DFT results

When Ni<sub>6</sub>CuSn (P-6m2) is calculated with r2SCAN, the elastic shear modulus is 68.4 GPa, the tensile modulus is 183 GPa, the Poisson's ratio is 0.34, the volumetric mass density is 9.46 g/cc, the B is 187 GPa and the A<sub>U</sub> is 0.22.
We ran r2SCAN on ordered Nb<sub>3</sub>In<sub>0.5</sub>Al<sub>0.5</sub> (Pm-3) and found that its elastic shear modulus is 37.4 GPa, its tensile modulus is 104 GPa, its Poisson's ratio is 0.39, its volumetric mass density is 8.04 g/cc, its B is 163 GPa and its A<sub>U</sub> is 2.3.
When Rb<sub>2</sub>VO(P<sub>2</sub>O<sub>7</sub>) (P2<sub>1</sub>2<sub>1</sub>2<sub>1</sub>) is calculated with r²SCAN+U, the elastic shear modulus is 18.8 GPa, the tensile modulus is 47.6 GPa, the Poisson's ratio is 0.27, the volumetric mass density is 3.27 g/cc, the B is 32.5 GPa and the A<sub>U</sub> is 1.5.
When Ni5S4 (I-42m) is calculated with r2SCAN, the elastic shear modulus is 44.5 GPa, the tensile modulus is 119 GPa, the Poisson's ratio is 0.33, the volumetric mass density is 5.39 g/cc, the B is 116 GPa and the A<sub>U</sub> is 0.08.